Crystal	System	Theory	Remark	Result
dissociation of adsorbed MoOBr3 into adsorbed MoOBr2 and Br on Mo(111)	-	r2SCAN+rVV10//rev-vdW-DF2	this method puts whole depositions too far uphill	reaction energy E_rxn, non-interacting separate adsorbates -1.94 eV
the aqueous cleavage of the Si-O bond of Si(CH3)3-OSiH3 (a cluster model of a low-k organosilicate) by two HF	3 further explicit waters, etchant at 1 mol/L, its parts already together, direct path with no adduct	ωB97M-V/SMD//B3LYP-D4	this method missed its lab check	electronic energy of the pre-reaction complex with respect to the separated reactants -27.0 kJ mol⁻¹; electronic energy of the transition state relative to the separated reactants (Si-F forms, Si-O breaks and 5 H transfers) 29.3 kJ/mol; product complex (PC) electronic energy relative to infinitely separated reactants -39.6 kJ mol⁻¹